Calculations on the reaction CH3C(CH)CH3* → CH3C(C)CH3* + H* on Ru(10-15) with rev-vdW-DF2 (remark: this method missed its lab check) yield an activation barrier from the adsorbed reactant of 0.29 eV.

With rev-vdW-DF2, we obtain for the reaction Mo(N(CH3)2)3* → Mo(N(CH3)2)2* + N(CH3)2* on Mo(321) (remark: this method missed its lab check) an activation barrier from the adsorbed reactant of 0.03 eV.

Calculations on the reaction CH3NC(CH3)(O)NCH3* → Me-amd* + O* on Rh(111) (Me-amd: N,N'-dimethylacetamidinate) with r2SCAN+rVV10//rev-vdW-DF2 (remark: the same calculation in rev-vdW-DF2 missed its lab check; the slab's lower magnetic state isn't used) yield an activation barrier from the adsorbed reactant of 0.53 eV.